Ti2Co3RhIn2 [Pn-3m, No. 224] | DFT-PBEsol | average volume per atom: 14 Å^3/atom
ZrMo2N4 [Pbcm, No. 57] | DFT-r2SCAN | average volume per atom: 11 Å^3/atom